DFT results

| formula | symmetry | system | theory | remark | result |
|---|---|---|---|---|---|
| Ag2GeSe2S | No. 36 | - | HSE06+D3 | - | calculated band gap 1.18 eV |
| SrCa(O2)2 | No. 5 | gap: HSE06, wavelength: 589, thickness: 500 | r²SCAN with independent particles and HSE06's gap, at long wavelengths | - | long-wave refractive index by independent particles 1.725; long-wave birefringence by independent particles 0.176 |
| Cu2MgGeSe4 | No. 121 | - | r²SCAN, of the electrons alone, at long wavelengths | - | birefringence 0.239; refractive index 3.085 |
| TiTe | No. 62 | - | r2SCAN | - | bulk modulus 51 GPa |
| kesterite-type Ag2ZnGeS4 | - | - | HSEsol | - | volume 20.9 Å³ per atom |
| HgIn2S4 thiospinel | - | - | TASK | - | calculated excess of the least direct gap over the band gap in TASK 0.24 eV |
| Mn | Im-3m | gap: HSE06, wavelength: 248, period: 100, width: 30, height: 150 | r²SCAN, with independent particles | - | film's refractive index n at 248 nm 1.82; film's extinction coefficient k at 248 nm 3.18 |
| ScZr3O | Pm-3m | - | linear response in r²SCAN | - | electron-phonon coupling λ 0.80 |
| SrZn2Sb2 | No. 139 | (001) slab | r2SCAN | - | surface energy 0.34 J/m² |
| wollastonite-type CaGeO3 | - | wavelength: 193, thickness: 2000, diameter: 50, bias: 3, gap: HSE06, bands: semilocal, electron mobility: 32 | AMSET (on r²SCAN's bands) | with an input set by hand | mobility of holes in the photodiode 1.3 cm²/(V s) |
| Cs2HgTe | No. 225 | - | HSE06 | - | calculated least direct gap 2.69 eV; calculated band gap with spin-orbit coupling 2.21 eV |
| As2Te2S | No. 14 | - | r²SCAN+rVV10 | - | volume 28.3 Å³ per atom |
| SrPrCuSe3 | No. 62 | - | HSE06, without spin-orbit coupling | 4f levels left out | calculated band gap in the photodiode 1.79 eV |
| pyrophanite (MnTiO3) | - | gap: HSE06, wavelength: 589, thickness: 500 | r²SCAN+U with independent particles and HSE06's gap, at 589 nm | - | refractive index at 589 nm, if that lies below the direct gap 2.35; birefringence at 589 nm, if that lies below the direct gap 0.125 |
| Zn3O(SO4)2 | No. 11 | - | HSE06 | - | calculated band gap 5.63 eV |
| K2NaMoF6 | No. 225 | - | HSE06 with independent particles, at long wavelengths | - | long-wave birefringence by independent particles on HSE06's bands 0.000; long-wave refractive index by independent particles on HSE06's bands 1.45 |
| PtSnSe | No. 198 | - | r²SCAN+rVV10 | - | lattice thermal conductivity along a at 300 K by the Boltzmann equation in r2SCAN 11.99 W/(m K); lattice thermal conductivity along b at 300 K by the Boltzmann equation in r2SCAN 11.99 W/(m K); lattice thermal conductivity along c at 300 K by the Boltzmann equation in r2SCAN 11.99 W/(m K); free path beyond which half of the heat is carried at 300 K by the Boltzmann equation in r2SCAN 141.4 nm; mean lattice thermal conductivity with one isotope of each element at 300 K by the Boltzmann equation in r2SCAN 12.24 W/(m K); share of the heat-carrying phonons' scattering that is by four-phonon collisions at 300 K by the Boltzmann equation in r2SCAN 2.9 % |
| Ga2SiTe | No. 122 | - | an optimally tuned hybrid with spin-orbit coupling | - | calculated band gap 1.25 eV |
| LaLuAl4 | No. 216 | - | r²SCAN+rVV10 | - | mean linear thermal expansion at 300 K in the full quasi-harmonic approximation by r2SCAN 12.1 10⁻⁶/K; share of the positive part of the expansion at 300 K that modes with a negative Grüneisen parameter cancel, by r2SCAN with dispersion forces 0.00 % |
| Cu2GaAlTe2S2 | No. 5 | - | r2SCAN | - | calculated band gap 0.94 eV |
| WC-type MoC | - | (11-20) slab | r2SCAN | - | surface energy 3.57 J/m² |
| AcPtAl | No. 62 | - | r2SCAN | - | volume 24.2 Å³ per atom |
| Hf4ZrC4 | No. 2 | - | r2SCAN | - | width of the hyperbolic range of photon energy 0.00 eV; chroma C* 1; lightness L* 71.5; redness a* -1; yellowness b* 1; least plasma energy over polarisations 2.24 eV |
| Zr6Tc5Au | P-3m1 | - | r2SCAN | - | net magnetic moment 0.00 μB per atom |
| MgZn3Se4 | No. 121 | - | r²SCAN's bands fitted to HSE06's (with spin-orbit coupling) | - | band gap of the bands used, in HSE06 with spin-orbit coupling 2.56 eV |
| Pt | - | - | r2SCAN | - | reflectance at 58.4 nm by TDDFT 26.6 %; reflectance at 30.4 nm by TDDFT 3.74 %; depth of absorption at 58.4 nm by TDDFT 3.6 nm; depth of absorption at 30.4 nm by TDDFT 8.5 nm |
| Mg2OsH6 | No. 225 | - | r2SCAN | - | formation energy -0.40 eV per atom |
| Cs2Rb4O | No. 139 | (103) slab | r2SCAN | perhaps lowered by a distortion | surface energy 0.08 J/m² |
| Zn4TeS3 | R3m | - | r²SCAN+rVV10 | - | lattice thermal conductivity in its best direction at 300 K by the Boltzmann equation in r2SCAN 12.79 W/(m K) |
| Fe5Pd7 | No. 12 | (20-1) slab | r2SCAN | - | surface energy 1.71 J/m² |
| Sc5P4S | No. 87 | - | r2SCAN | - | bulk modulus 104 GPa |
| Y4Sb3 | No. 166 | - | LDA | - | formation energy -0.97 eV per atom |